DFT results

GeSiHI (P3m1, No. 156), donors: 10, acceptors: 10, bias: 0.3
functional: HSE06 with spin-orbit coupling
computed minimum direct gap minus fundamental gap: 0.04 eV
n-region electron density-of-states mass mde: 0.47 m0

ordered InGaGe0.5Si0.5As2 (Imm2, No. 44), donors: 10, acceptors: 10, bias: 0.3
functional: HSE06 with spin-orbit coupling
computed minimum direct gap minus fundamental gap: 0.00 eV
n-region electron density-of-states mass mde: 0.15 m0

ZnGa2As2S (Imm2, No. 44), donors: 5, acceptors: 5, bias: 0.3
functional: HSE06 with spin-orbit coupling
computed minimum direct gap minus fundamental gap: 0.00 eV
n-region electron density-of-states mass mde: 0.13 m0